r2SCAN run on La2Li2Si3 (Cmcm) finished: La 5d PDOS at EF (states/eV/La atom) = 0.23, La 4f PDOS at EF (states/eV/La atom) = 0.043, Si 3p PDOS at EF (states/eV/Si atom) = 0.11